DFT results

[HSE06] Zr25O30SeS19 in #5: calculated band gap = 1.8 eV
[r2SCAN] Zr7Pb2C6 in P-3m1: ρ = 7.84 g/cm3, decomposition energy ΔEd (compound minus competing phases) = 45 meV atom⁻¹, energy of cohesion = 6.93 eV atom⁻¹, density of states at the Fermi level = 0.23 per eV per atom
[r2SCAN+rVV10] HgZn15Ga2Al2S16Cl12 in #3: formation enthalpy = -1.1 eV atom⁻¹
[HSE06] Al4Si12C15 in #217: net magnetization = 0.0 Bohr magnetons per atom
[r2SCAN] Nb5GaAs2 in I4/mcm, interstitial O: binding energy of an extra oxygen atom to the host lattice = 2.42 eV, ΔV_rel(O_i) = 11.4 Å3
[r2SCAN+rVV10] CsTi28B32O8N8 in #166: V/N = 10 Å^3/atom
[HSE06] Lu2Hf2O7 in #12: V/N = 12 Å^3/atom
[r2SCAN+rVV10] RbNaAgSbSe4 in #82, (101) slab: specific surface energy = 0.3 J m⁻²